We ran PBEsol on face-centered cubic Pd and found that its Drude plasma energy (mean over directions) is 7.090 eV and its resistivity times mean free path, ρλ (mean over directions) is 4.269 10⁻¹⁶ Ω m². In the lab, it shows a plasma energy of 5.67 eV (from infrared Drude fit, optical).